Simulation summary

When the neutral Vac_Se defect (site 2 of 4) in Cd1 Mg4 Se6 Zn1 in P2/m, No. 10 (48-atom cell, from the pure elements) is calculated with PBEsol, the formation energy is 2.29 eV.
We ran LDA on the neutral O_i defect in Ge1 Na2 O4 Zn1 in Pc, No. 7 (32-atom cell, from the pure elements) (remark: doubtful: it includes the strain energy of another functional's geometry) and found that its formation energy is 0.97 eV.